DFT results

| Formula | Symmetry | Theory | Result |
|---|---|---|---|
| Na4PbSi2S6 | C2 | r2SCAN shifted to the HSE06 gap with spin–orbit coupling | refractive index n for 589 nm light polarised normal to (001) 2.35; refractive index along the b axis at 589 nm 2.47; RI at 589 nm (along a) 2.47 |
| Nb2RhTi3 | #65 | r2SCAN meta-GGA | average volume per atom 16.3 Å³/atom |
| MoPd8Pt2 | #2 | r2SCAN meta-GGA | worst-axis ρ0λ 16.7 ×10⁻¹⁶ Ω m² |
| Br6CaRbSc | #163 | r2SCAN+rVV10 | ΔE(VB1–VB2) 0.00 eV |
| As4La2ScZr | #10 | r2SCAN meta-GGA | bulk modulus K 87 GPa |
| Li2SrPaBr8 | P-1 | r2SCAN+rVV10 | me* (DOS) 7.8 m₀; Nc at 300 K 5.4e+20 cm⁻³; energy offset of the next same-spin conduction band 0.05 eV; energy separation to the opposite-spin conduction band minimum 0.46 eV; valence band DOS mass 20 m₀; effective density of states for holes at T = 300 K 2.2e+21 cm⁻³ |
| Co2FeW | #123 | r2SCAN meta-GGA | bulk modulus K 263 GPa |
| MoTaW | #156 | r2SCAN meta-GGA | E_f -0.10 eV/atom |
| C12H17OP | #4 | r2SCAN+rVV10 | ΔE(VB1–VB2) 0.00 eV |
| Bi2Si2Y5 | #64 | r2SCAN+rVV10 | minimum Y–Si interatomic distance 2.93 Å; minimum Y–Bi interatomic distance 3.15 Å |
| EuGe2Ir2 | #139 | r2SCAN meta-GGA | size of the Ge NMR quadrupolar coupling CQ 23.3 MHz; position of the highest-frequency peak in the germanium NQR spectrum 3.88 MHz |
| Cr2MnO8Sb | #65 | r2SCAN+U | bulk modulus K 230 GPa |
| C16H14IN3O2 | #1 | r2SCAN with spin–orbit coupling | valence-band spin splitting Δv 30 meV; k-linear spin-splitting coefficient of the valence band 0.15 eV Å; spin-orbit-induced spin splitting in the conduction band 0.00 meV |
| Cl2Cu3F6Ge | #12 | HSE06 hybrid DFT | maximum absolute local magnetic moment on Cu (atomic-sphere integration) 0.58 μB |
| Mg8NiRh2 | #12 | r2SCAN meta-GGA | E_f -0.23 eV/atom |
| Al2Cl8Mn | #15 | HSE06 hybrid DFT | theoretical band gap Eg 5.64 eV |